Computed values

DFT (r2SCAN) predicts that ZnCuCa (Pnma, #62) has an unscreened free-carrier plasma energy ħω_p of 4.92 eV, a minimum Drude plasma frequency over polarization directions of 4.21 eV, an energy of the lowest-lying plasmon of 11.57 eV, a plasmonic quality factor −ε1/ε2 at 633 nm of 0.69, a solar absorptance αs (opaque) of 29 % and a T_vis of a 10 nm film of 29 %.
DFT (r2SCAN) predicts that SrUO8Se2 (P-1, #2) has a hole effective mass at 5° from [11−1] of 3.2 m₀, a hole effective mass at 10° from [1−10] of 8.1 m₀ and a hole effective mass at 22° from [111] of 12 m₀.
DFT (r2SCAN) predicts that TaMnMg2N4 (P2/m, #10) has a Mn–N nearest-neighbor distance of 2.04 Å, a Ta–N nearest-neighbor distance of 2.06 Å and a Mg–N nearest-neighbor distance of 2.18 Å.
DFT (r2SCAN) gives PtSc3 (Cmcm, #63) a μ_Pt of 0.05 Bohr magnetons.
DFT (r2SCAN) gives NiTaHfP (P21/m, #11) a Ni–P nearest-neighbor distance of 2.22 Å, a Ta–Ni nearest-neighbor distance of 2.57 Å and a Hf–Ni nearest-neighbor distance of 2.65 Å.
DFT (r2SCAN) gives ZrRh6Si4 (P-6m2) a formation enthalpy of -1.0 eV atom⁻¹.
DFT (r2SCAN) predicts that Y2Ni2Ga3 (C2/m) has a shear elastic modulus of 45.6 GPa, a Young's modulus of 119 GPa, a Poisson's ratio of 0.30, a density of 6.84 g/cm3, a bulk modulus of 99.6 GPa and a Ranganathan–Ostoja-Starzewski anisotropy index of 0.84.
DFT (r2SCAN) gives Au2Rh2La3Ge4 (Immm, #71) an EFG Vzz (Rh) of -4.31 ×10²¹ V/m² and a Rh-site field-gradient asymmetry parameter of 0.08.
hybrid DFT (HSE06) predicts that kesterite-type SnMgCu2Se4 has a theoretical smallest valence-to-conduction band separation at the same k-point of 0.97 eV, a theoretical band gap with SOC of 0.89 eV and a theoretical SOC-corrected minimum direct gap of 0.89 eV.
r2SCAN+rVV10 gives Sr4Te3Se (P2/c) an average volume of strontium atoms by Bader partitioning of 20.4 Å^3, an average volume of tellurium atoms by Bader partitioning of 52.2 Å^3 and an average volume of selenium atoms by Bader partitioning of 44.6 Å^3.
r2SCAN+U+rVV10 predicts that PtFe2Cl8 (C2/m, #12) has a Fe spin moment magnitude (with SOC) of 3.84 Bohr magnetons and a Cl spin moment magnitude (with SOC) of 0.14 Bohr magnetons.
DFT (r2SCAN) gives IrVTa2 (Fm-3m, #225) an ε2 at 0.5 eV excluding the intraband (Drude) term of 46, an ε2 at 0.75 eV excluding the intraband (Drude) term of 56, an ε2 at 1 eV excluding the intraband (Drude) term of 96, an ε2 at 1.25 eV excluding the intraband (Drude) term of 55, an ε2 at 1.5 eV excluding the intraband (Drude) term of 50 and an ε2 at 2 eV excluding the intraband (Drude) term of 36.